{"formula": "B1 LuTe", "xc": "PBE+D3", "density of states within about 0.2 eV of the Fermi level [states/eV per atom]": 0.557, "mean Fermi velocity [10⁵ m/s]": 8.135}
{"formula": "Nb4BPTe2", "sg": "P-3m1", "xc": "vdW-DF-cx", "density of states within about 0.2 eV of the Fermi level [states/eV per atom]": 0.573}
{"formula": "HfTa2WC4", "sg": "No. 160", "xc": "LAK", "density of states within about 0.2 eV of the Fermi level [states/eV per atom]": 0.295}
{"formula": "AgGaOS", "sg": "No. 25", "xc": "PW91", "density of states within about 0.2 eV of the Fermi level [states/eV per atom]": 0.126}
{"formula": "VMoN2", "sg": "No. 166", "case": "at the lattice parameters of TaMoN2", "xc": "r2SCAN", "remark": "doubtful", "density of states within about 0.2 eV of the Fermi level [states/eV per atom]": 0.841, "mean Fermi velocity [10⁵ m/s]": 2.323, "spin polarisation near the Fermi level [%]": 29.42, "largest spin moment on one atom [μB]": 1.635}
{"formula": "In2Cu", "sg": "No. 164", "xc": "MS2", "density of states within about 0.2 eV of the Fermi level [states/eV per atom]": 0.341, "mean Fermi velocity [10⁵ m/s]": 11.29}
{"formula": "AgSbSe2", "sg": "P4/mmm", "case": "+1.5% uniaxial strain along [110], other dimensions held", "xc": "PBEsol", "density of states within about 0.2 eV of the Fermi level [states/eV per atom]": 0.276, "mean Fermi velocity [10⁵ m/s]": 4.382, "energy relative to the unstrained cell [meV/atom]": 1.800, "uniaxial stress, positive in tension [GPa]": 1.800}
{"formula": "PbZnSiS4", "sg": "No. 160", "xc": "r²SCAN+rVV10", "density of states within about 0.2 eV of the Fermi level [states/eV per atom]": 0.240}